Calculated properties

According to ωB97M-V/SMD//B3LYP-D4 with 12 explicit outer waters, aqueous [Co(C6H4O2)2]²⁻ (tetrahedral, quartet, ligand bound by 4 phenolic O; ligand, in any protonation state: catecholate) has a total charge on the outer waters from IAO population analysis of -0.66 e.
At the CCSD(T)//ωB97X-D3(BJ) level, neutral loss of NH₂ on electron ionization of gaseous ReO₂(NH₂) (products: ReO₂⁺ + NH₂ + 2 e⁻) (remark: not checked against measurements; some of this molecule's thresholds have a large triples correction; a ground state's spin is unsure) shows an Eth (thermochemical, 0 K) of 13.86 eV.
At the GGA-PBEsol level, the band of the antisymmetric Hf-Cl stretch of Cl bonded to Hf (2 modes per cell) at the reacting site after the step Si-H* + HfCl4 → Si-HfCl3* + HCl on Si(111), with one H on each top Si atom (1.2 nm² cell) (remark: not checked against measurements; the product may have lower forms; rough, from few k-points) shows an IR band intensity per simulation cell (sum over both field directions parallel to the surface) of 180 km/mol.
At the transition-state theory on ωB97M-V//r²SCAN+rVV10 level, the reaction HfCl4 → HfCl3* + Cl* at a full inhibitor layer of ethanethiol (bound by EtSH + OH* → C2H5S* + H2O; 3.3 per nm²) on non-crystalline HfO₂ with 6.7 surface OH groups per square nanometer (1.19 nm² cell, gas at 10 Pa) (remark: not checked against measurements; from a constrained structure, not a true saddle; one patch of a glass that a learned potential made; the product can fall back, so it assumes a further step that takes 1 s; the top may be a constrained point on the way into the layer; with estimated vibrations) shows a log10 of net reaction events per site per second at 150 °C, disregarding competing reactions of -3.1, a log10 of net reaction events per site per second at 250 °C, disregarding competing reactions of -2.3 and a log10 of net reaction events per site per second at 350 °C, disregarding competing reactions of -2.9.
According to DLPNO-CCSD(T)/CBS//B3LYP-D4 plus ωB97M-V/SMD solvation, the aqueous cleavage of the Si-C bond of Si(OH)3-CH2SiH3 (a cluster model of SiC or SiCO) by HF (2 further explicit waters, etchant at 1 mol/L, an alternative to the lowest path found, associative path) (remark: this method missed its lab check) has an activation free energy at 25 °C (largest rise from the reactants or any earlier minimum) of 177.6 kJ/mol.
According to RPBE//rev-vdW-DF2, the reaction HCl* + O* → OH* + Cl* on Si-terminated MnP-type RhSi(011) (axes b < a < c) has an energy barrier measured from the isolated adsorbed reactants of 0.05 eV.
According to HSE06 on r²SCAN geometries, an O atom (bonded to 2 Ga and 1 Zn at 1.84 to 2.06 Å) in non-crystalline In–Ga–Zn oxide with [In]:[Ga]:[Zn] = 1:2:1 (defect-free, quenched sample 2) (remark: such values missed their lab check; a learned potential made the glass) has a C_Q (e²qQ/h) of ¹⁷O of 4.50 MHz.
At the B2GP-PLYP-D3(BJ)//ωB97X-D3(BJ) level, the gas-phase ion-pair formation e⁻ + CuCp(CNMe) → Cu(CNMe)⁺ + Cp⁻ + e⁻ (CNMe: methyl isocyanide) (remark: not checked against measurements) shows an Eth (thermochemical, 0 K) of 7.55 eV.
According to r²SCAN-D4/SMD//B3LYP-D4, Si-N cleavage in SiH(NH₂)₂-NHSiH₃ (cluster model of H-rich nitride or polysilazane, water as reactant and solvent, assisted by H₃PO₄) (3 further explicit waters, etchant at 1 mol/L, associative path) (remark: this method missed its lab check; probably overstates the barrier, as another protonated group would leave first; ωB97M-V's Si-N barriers are far below those from measured etch rates) has a Gibbs energy of activation at 25 °C taken as the largest increase from the reactants or any preceding minimum on or off the reaction path of 58.9 kJ/mol and a lg(k/s⁻¹) per bond from Eyring theory at 25 °C and c(etchant) = 1 mol/L of 2.5.
At the r²SCAN level, an In atom (bonded to 5 O; 3.68 Å from the defect) at an O vacancy (charge +2; the missing O was bonded to 1 In and 2 Zn; nearest metals Zn at 2.2 Å, In at 2.6 Å, Zn at 2.9 Å, Zn at 3.2 Å and In at 3.2 Å) in non-crystalline In–Ga–Zn oxide with [In]:[Ga]:[Zn] = 3:1:2 (remark: such values missed their lab check, which had only other elements; a learned potential made the glass) shows a ¹¹⁵In nuclear quadrupole coupling constant (C_Q) of 331 MHz and a η (EFG) of 0.41.
According to LAK on r²SCAN geometries, a Ga atom (neighbours O at 1.87, 1.91, 1.93, 2.06 and 2.11 Å; nearest metal Zn at 2.91 Å; 2.4 Å from the defect) at an O vacancy holding one H (charge 0; as H on metal; the missing O was bonded to 2 Ga and 2 Zn; nearest metals Zn at 1.9 Å, Zn at 2.0 Å, Ga at 2.4 Å, Ga at 2.4 Å and Zn at 3.1 Å) in amorphous Ga-Zn oxide (Ga:Zn = 1:1) (remark: a learned potential made the glass; this form is never the stable one in HSE06) has a Ns↑ − Ns↓ in the atom's PAW sphere of 0.003 electrons, a p-projected spin density integrated over the atomic PAW sphere of 0.005 electrons and a l = 2 spin population in the atom's PAW augmentation sphere of 0.003 electrons.
At the r²SCAN level, V_O with added N near the a-Al₂O₃/a-InGaZn₄O₇ interface (2.2 Å into the amorphous InGaZn4O7 from interface 1) (remark: one site in one model; a metastable level in HSE06; the glass itself may hold the carrier; includes a wider rearrangement of the stack; the same calculation in HSE06 missed its lab check) shows a +2/+1 CTL referenced to the VBM of amorphous InGaZn₄O₇ of 0.63 eV.
At the r²SCAN+rVV10 level, a C atom (in CH3In; bonded to 3 H and In) of reacted InMe3 (split into CH3In (on O) and 2 × CH3 (on Al)) on Al₂O₃(0001) (α phase, clean surface) (coverage 0.73 per nm²) (remark: other products may be lower) shows a bond length d(C-H) of 1.09 Å, a bond length d(C-In) of 2.12 Å and a height along the surface normal, measured from the adsorbate-free slab's topmost heavy atom of 3.3 Å.
At the r²SCAN ΔSCF on r²SCAN+rVV10 geometries level, a C atom (bonded to 2 H and 2 C; one of 2 alike) of intact adsorbed BuOH on pristine Ru(0001) (coverage 0.99 per nm²) (remark: not checked against measurements) shows a core-level C 1s binding-energy shift (relative to C bonded to 2 H and 2 C in gaseous BuOH, 1.52 and 1.52 Å from its heavy neighbours, after adding the adsorbate-free surface's work function) of -0.72 eV, an initial-state part of the C 1s shift (relative to C bonded to 2 H and 2 C in gaseous BuOH, 1.52 and 1.52 Å from its heavy neighbours, after adding the adsorbate-free surface's work function) of 1.55 eV and a final-state (screening) part of the C 1s shift (relative to C bonded to 2 H and 2 C in gaseous BuOH, 1.52 and 1.52 Å from its heavy neighbours, after adding the adsorbate-free surface's work function) of -2.27 eV.
At the HSE level, C on Si's site next to interstitial H in 4H-SiC in P63mc (in its lowest form at each charge) (remark: not checked against measurements) shows a hydrostatic strain-induced shift in formation energy for charge state q = 0 at ΔV/V = -1.5% of -65 meV, a hydrostatic strain-induced shift in formation energy for charge state q = 0 at ΔV/V = +1.5% of 60 meV, a ΔE_form (-2% biaxial strain, (001) plane, q = 0) of -41 meV, a ΔE_form (+2% biaxial strain, (001) plane, q = 0) of -20 meV, a ΔE_form (-1% strain, uniaxial stress ∥ [100], q = 0, most stable orientation) of -121 meV and a ΔE_form (+1% strain, uniaxial stress ∥ [100], q = 0, most stable orientation) of -61 meV.
According to HISS, interstitial O in amorphous In-Ga-Zn oxide (In:Ga:Zn = 1:4:1) (at a site where it rests at charge 0 as a peroxide ion, with O bonded to Ga at 2.03 Å, Ga at 2.10 Å, and O bonded to Zn at 2.03 Å, In at 2.17 Å, In at 2.25 Å) (remark: a learned potential made the glass; not checked against measurements, and a related check on crystals missed; one site in one model) has a (0/2-) transition level below the conduction band of 1.94 eV and a (0/2-) transition level above the valence band of 2.00 eV.
At the RPBE//r²SCAN+rVV10 level, the reaction Al(TMEDA)* + 3 F* → Al vacancy + AlF3(TMEDA)(g) (TMEDA = tetramethylethylenediamine) at a top Al atom (originally bonded to 5 F) on α-AlF3(01-12) at its fivefold site (1.92 nm² cell) (remark: not checked against measurements) shows an energy cost of releasing the etch product from the surface into the gas phase of 2.14 eV.
At the PBE0-D3(BJ)//ωB97X-D3(BJ) level, Cr⁺ production in the gas phase through e⁻ + CrCl → Cr⁺ + Cl + 2e⁻ (remark: not checked against measurements) shows an Eth (thermochemical, 0 K) of 10.83 eV.
According to rev-vdW-DF2, adsorbed SiH₃I on Si-terminated C54-TiSi₂(111) (remark: this method missed its lab check on binding energies; a pose with a barely broken bond is lower; some starts fell apart, so it may be short-lived) has a harmonic ΔG_ads at 200 °C, 10 Pa of 0.77 eV, a harmonic ΔG_ads at 300 °C, 10 Pa of 0.99 eV and a harmonic ΔG_ads at 400 °C, 10 Pa of 1.21 eV.
At the r²SCAN level, Mn on La's site in hexagonal La2O3 in P-3m1 (net spin 4 μB at charge 0 and 5 μB at charge -1) (remark: this method missed its lab check) shows a (0/-) acceptor level above the valence band of 1.93 eV and a (0/-) acceptor level below the conduction band of 2.30 eV.
According to GGA-PBEsol, interstitial vanadium (V, which isn't a vacancy) in zinc-blende SiGe in F-43m (an ordered alloy, in the lowest form on its migration path) (remark: a doubtful electronic state; not checked against measurements) has an isotropic elastic dipole in charge state +2 with the Fermi level at the VBM (positive for lattice expansion) of 4.1 eV.
According to r²SCAN, a substitutional F impurity in cubic diamond (carbon) (net spin 0 μB at charge +1 and 1 μB at charge 0) (remark: such energies were too low in their lab check) has a vertical luminescence energy for conduction-band electron capture, initial defect charge +1 of 3.38 eV, a vertical optical ionization energy, electron to the conduction band, initial charge state 0 of 3.64 eV, an Eem for hole capture at q = 0 (vertical, if radiative) of 0.72 eV and a Franck-Condon photoionization energy for hole release from charge +1 of 0.98 eV.
At the rev-vdW-DF2 level, CrO2Cl2 adsorbed on bare Cu(111) (coverage 1.14 per nm², intact) shows a shortest adsorbate–surface O–Cu distance of 2.00 Å.
According to HSE, P on the Si site in HfSiO₄ (hafnium orthosilicate) in No. 141 (in its lowest form at each charge) (remark: not checked against measurements) has a (+/-) transition level above the valence band of 5.75 eV, a pressure coefficient of the (+1/-1) charge transition level with respect to the valence band edge of 21 meV/GPa and a pressure coefficient of the depth of the (+1/-1) charge transition level below the conduction band edge of 4 meV/GPa.